Formula; Symmetry; Case; Functional; Remark; Bandgap at the r2SCAN peak stress [eV]
zinc monosulfide (ZnS); F-43m; tensile axis ∥ [110], all other σ_ij = 0; r²SCAN; on a coarse k-mesh that may miss the band edges; 1.96